{"formula": "surface reaction MoF₆_ads → MoF₅_ads + F_ads on Mo(110) with 14.3 × 10¹⁴ cm⁻² of preadsorbed Zn", "case": "1.12 nm² cell", "xc": "rev-vdW-DF2", "remark": "DFT didn't follow the whole path", "d_TS(Mo-F), breaking bond [angstrom]": 2.68, "magnitude of the imaginary frequency at the transition state in the rigid-slab approximation [cm⁻¹]": 76, "Bader charge on the adsorbate in the transition state (net) [e]": -1.66, "ZPE correction to the forward barrier [eV]": -0.01}
{"formula": "the reaction Mo(NH)F6* → Mo(NH)F5* + F* on Mo/N-terminated β-Mo2N(001)", "xc": "rev-vdW-DF2", "d_TS(Mo-F), breaking bond [angstrom]": 2.69, "magnitude of the imaginary frequency at the transition state in the rigid-slab approximation [cm⁻¹]": 60, "Bader charge on the adsorbate in the transition state (net) [e]": -1.85, "ZPE correction to the forward barrier [eV]": -0.01}